Simulation summary

HSE06 gives a (100)-oriented tetragonal Pb3Sn2SSe4 surface (space group I4/mmm) (8.5 Å thick layer) an electron affinity of 3.39 eV. PBEsol predicts that monoclinic Sc2TaC2 (space group C2/c) has a bulk modulus of 150 GPa. HSE06 gives a (010)-oriented orthorhombic Y2PdAuAl4 surface (space group Amm2) (8.7 Å thick layer) a calculated band gap of 0.00 eV. r2SCAN+D3(BJ) predicts that a nanosheet of monoclinic HfSeTe (space group Pm) (N = 2 layers) has a work function of 4.96 eV.